Mg2Pt3Pd2 (space group C2/m) | HSE | electronic density of states near the Fermi level (within about 0.4 eV) 0.436 states/eV per atom
CMgScZr2 (space group P4/mmm), Mn_Mg center, 1 out of 8 | LDA | electronic density of states near the Fermi level (within about 0.4 eV) 0.807 states/eV per atom | degree of spin polarisation around EF -3.99 % | cell spin magnetic moment 3.645 Bohr magnetons | maximum atom-resolved spin moment 3.871 Bohr magnetons
Hf4N8Nb3Ta (space group Pm), W_Hf center (site 3 of 4), 1 out of 8 | SG4 | electronic density of states near the Fermi level (within about 0.4 eV) 0.270 states/eV per atom
Mo8TaTi3 (space group Immm), Pb_Mo center (next to 9 Mo, 2 Ta and 3 Ti), 1 out of 24 | HISS | electronic density of states near the Fermi level (within about 0.4 eV) 0.509 states/eV per atom
HfS2Te2V (space group P2/m) | rVV10 | electronic density of states near the Fermi level (within about 0.4 eV) 0.633 states/eV per atom | degree of spin polarisation around EF 62.47 % | maximum atom-resolved spin moment 1.316 Bohr magnetons
BaGe2Pd (space group R-3m), neutral Va_Pd center, 52 atoms/cell | GGA-PBEsol | electronic density of states near the Fermi level (within about 0.4 eV) 0.349 states/eV per atom
Co2IrW (space group Ama2) | HSE12s | electronic density of states near the Fermi level (within about 0.4 eV) 0.377 states/eV per atom | degree of spin polarisation around EF 29.05 % | maximum atom-resolved spin moment 2.075 Bohr magnetons
Nb2TiZn6 (space group P6/mmm), neutral Ti_Nb center, 27 atoms/cell | r²SCAN | electronic density of states near the Fermi level (within about 0.4 eV) 0.577 states/eV per atom
AuCo4Zr (space group F-43m), neutral Co_Au center, 24 atoms/cell | AM05 | electronic density of states near the Fermi level (within about 0.4 eV) 1.365 states/eV per atom | degree of spin polarisation around EF -68.43 % | cell spin magnetic moment 21.56 Bohr magnetons | maximum atom-resolved spin moment 1.744 Bohr magnetons
NbSe6Te2W3 (space group P3m1) | MN15-L | electronic density of states near the Fermi level (within about 0.4 eV) 0.261 states/eV per atom
tetragonal perovskite O3PbV, N_O center (1-fold site), 4.17% N doping | LDA | electronic density of states near the Fermi level (within about 0.4 eV) 0.385 states/eV per atom | degree of spin polarisation around EF 84.46 % | cell spin magnetic moment 6.93 Bohr magnetons | maximum atom-resolved spin moment 1.052 Bohr magnetons
Hf2BN (space group Cmcm), neutral Hf vacancy (5-fold site), 32-atom cell | r²SCAN | electronic density of states near the Fermi level (within about 0.4 eV) 0.243 states/eV per atom